Calculations on IrBaO4 (P-1, #2) with r2SCAN meta-GGA (remark: has imaginary modes; without LO-TO splitting) yield a highest optical phonon frequency at Γ of 789 cm-1. Calculations on ordered SiTe0.5Se1.5 (Cm, #8) with r2SCAN+rVV10 (remark: without LO-TO splitting) yield a highest optical phonon frequency at Γ of 481 cm-1. Calculations on Fe2SiS4 (Pnma, #62) with r2SCAN meta-GGA (remark: without LO-TO splitting) yield a highest optical phonon frequency at Γ of 537 cm-1. With r2SCAN+rVV10, we obtain for YbO2H2Cl (Pnma, #62) (remark: without LO-TO splitting) a highest optical phonon frequency at Γ of 3700 cm-1. Calculations on Ba2CoAs2O8 (P-1, #2) with r2SCAN+U (remark: without LO-TO splitting) yield a highest optical phonon frequency at Γ of 851 cm-1. When MoO3 (α, orthorhombic, Pnma) is measured, the highest zone-centre phonon is 995 cm⁻¹ (powder, Raman-active modes only, Raman scattering). With r2SCAN meta-GGA, we obtain for MoO3 (P6/mmm) (remark: has imaginary modes; without LO-TO splitting) a highest optical phonon frequency at Γ of 922 cm-1. Calculations on Co3NiMgO8 (R-3m, #166) with r2SCAN+U (remark: without LO-TO splitting) yield a highest optical phonon frequency at Γ of 639 cm-1. Calculations on HgTl6Br8 (R-3, #148) with r2SCAN+rVV10 (remark: without LO-TO splitting) yield a highest optical phonon frequency at Γ of 132 cm-1. Calculations on ErBi2O4Br (P4/mmm) with r2SCAN meta-GGA (remark: without LO-TO splitting) yield a highest optical phonon frequency at Γ of 553 cm-1. With r2SCAN meta-GGA, we obtain for Tm2S3 (R-3c, #167) (remark: without LO-TO splitting) a highest optical phonon frequency at Γ of 341 cm-1. Calculations on SnCdAsP (Cc, #9) with r2SCAN+rVV10 (remark: without LO-TO splitting) yield a highest optical phonon frequency at Γ of 335 cm-1. Calculations on MnZnBaSe3 (Cmcm, #63) with r2SCAN+rVV10 (remark: without LO-TO splitting) yield a highest optical phonon frequency at Γ of 231 cm-1. With r2SCAN meta-GGA, we obtain for RhAsTe (P213) (remark: without LO-TO splitting) a highest optical phonon frequency at Γ of 245 cm-1. Calculations on Fe3OF5 (C2/m, #12) with r2SCAN+U (remark: without LO-TO splitting) yield a highest optical phonon frequency at Γ of 736 cm-1. Calculations on Ca3SnSe4 (P4/mmm) with r2SCAN+rVV10 (remark: without LO-TO splitting) yield a highest optical phonon frequency at Γ of 206 cm-1. Calculations on GaPO4 (R-3, #148) with r2SCAN meta-GGA (remark: has imaginary modes; without LO-TO splitting) yield a highest optical phonon frequency at Γ of 1240 cm-1. With r2SCAN+rVV10, we obtain for SnOF2 (Pca21, #29) (remark: without LO-TO splitting) a highest optical phonon frequency at Γ of 684 cm-1. Calculations on ZrCu2F8 (I222, #23) with r2SCAN meta-GGA (remark: without LO-TO splitting) yield a highest optical phonon frequency at Γ of 586 cm-1. With r2SCAN meta-GGA, we obtain for SnBi12O20 (I23, #197) (remark: without LO-TO splitting) a highest optical phonon frequency at Γ of 642 cm-1. Calculations on V4SrO10 (P-1, #2) with r2SCAN+U (remark: without LO-TO splitting) yield a highest optical phonon frequency at Γ of 1029 cm-1. With r2SCAN meta-GGA, we obtain for B2AsP (P-4m2, #115) (remark: without LO-TO splitting) a highest optical phonon frequency at Γ of 765 cm-1. With r2SCAN+rVV10, we obtain for Mo2WTe4Se2 (P3m1, #156) (remark: without LO-TO splitting) a highest optical phonon frequency at Γ of 296 cm-1. With r2SCAN+U, we obtain for NiTi3V2P6O24 (R3, #146) (remark: without LO-TO splitting) a highest optical phonon frequency at Γ of 1270 cm-1. With r2SCAN meta-GGA, we obtain for ScZnAg2F7 (Imm2, #44) (remark: has imaginary modes; without LO-TO splitting) a highest optical phonon frequency at Γ of 552 cm-1.